Simulation summary

At the HSE12 level, a two-dimensional (2D) nanosheet of ordered In0.5Ga0.5Se [C2/m, #12] (1 layer) shows an electron affinity (EA) of 3.73 eV.
According to HSE06, a hafnium substitutional on gold in TiAu4 [I4/m, #87] (25% Hf) has a density of electronic states g(E) within roughly 0.4 eV on either side of the Fermi level of 0.471 states/eV per atom.
According to PBEsol, La6InGe2 [P-62m, #189] has a density of electronic states g(E) within roughly 0.4 eV on either side of the Fermi level of 1.082 states/eV per atom.
At the r2SCAN-L level, a neutral carbon monovacancy (site 3 of 4) in ordered Ta0.875Nb0.125C [P2/m, #10] (32-atom cell) shows a density of electronic states g(E) within roughly 0.4 eV on either side of the Fermi level of 0.335 states/eV per atom.
At the r2SCAN level, CaY3In8 [R3m, #160] shows a formation enthalpy of -0.47 eV/atom.
At the v2-sregTM level, the (110) CrTaC2 surface [P4/mmm, #123] (8.6 Å film) (remark: doubtful) shows a net spin moment of 0.46 Bohr magnetons per atom.
According to r2SCAN+D3(BJ)+SOC, a neutral indium antisite on the titanium site (6-fold site) in Ti3InN2 [P6_3/mmc, #194] (48-atom cell) has a density of electronic states g(E) within roughly 0.4 eV on either side of the Fermi level of 0.516 states/eV per atom.
According to r2SCAN, a slab model of the (010) surface of Ca2AlSi (about 11 Å thick (on the ordered crystal's own axes), with Li for the outermost Ca) has a density of electronic states g(E) within roughly 0.2 eV on either side of the Fermi level of 0.526 states/eV per atom.
According to AM05, a neutral Cu vacancy (next to 8 Al and 3 Ru) in RuCoCu2Al6 [P3m1] (40-atom cell, from the pure elements) (remark: doubtful: it includes the strain energy of another functional's geometry) has a defect formation energy of 1.65 eV.
According to LDA, CaMg2Cu2 [P-1] has an average volume per atom of 20.4 Å³/atom.
At the r2SCAN level, Cu substituting for Ca (site 3 of 3) in breyite (CaSiO3) [P-1] (1 in 6) shows a theoretical maximum gap around the Fermi energy of 3.146 eV and a theoretical energy gap between occupied and unoccupied states of 1.729 eV.
According to HISS, the (010) GdSeO3Cl surface [Pnma, #62] (3.5 Å film) has a net spin moment of 1.17 Bohr magnetons per atom.
According to LDA, a (10-10) film of TaAu5 (about 13 Å thick ({11-20} on the underlying hexagonal axes)) has a density of electronic states g(E) within roughly 0.2 eV on either side of the Fermi level of 0.591 states/eV per atom.
At the PBEsol level, La3ScPd12 [P4/mmm] shows a density of electronic states g(E) within roughly 0.4 eV on either side of the Fermi level of 0.448 states/eV per atom.
According to GFN1-xTB (tight binding), a neutral silicon monovacancy (site 2 of 3) in ordered Ge1.5Si1.5C [Pmm2, #25] (32-atom cell) has a density of electronic states g(E) within roughly 0.4 eV on either side of the Fermi level of 0.191 states/eV per atom.
At the r2SCAN level, Hf5N4 [R-3m, #166] shows a formation enthalpy of -1.68 eV/atom.